1. CoSi<sub>2</sub> [Fm-3m], iridium atoms randomly occupying cobalt lattice sites, 36% of Co sites, equivalent to 12.1 per 100 total lattice sites: DFT-PBEsol (remark: a cell changed shape, which a film might not allow) typical distance from Ir to the nearest Ir 3.65 Å, typical distance from Ir to the nearest Co 3.78 Å, typical distance from Ir to the nearest Si 2.40 Å, typical distance from Co to the nearest Co 3.73 Å, typical distance from Co to the nearest Si 2.27 Å, typical distance from Si to the nearest Si 2.56 Å